Calculated properties

According to r²SCAN, ordered Ge0.375Si0.625 in Cm, #8 (uniaxial strain ε = +1.5% along [100]) has a hole effective mass m_h* harmonically averaged over directions of 0.159 mₑ, an energy relative to the unstrained structure of 2.547 meV per atom and a uniaxial stress (+ tensile, − compressive) of 2.574 GPa.